Calculated properties

When Mn₂CoGe₂ (space group I4/mmm, #139) is calculated with DFT-r2SCAN, the volume is 13.6 Å3/atom.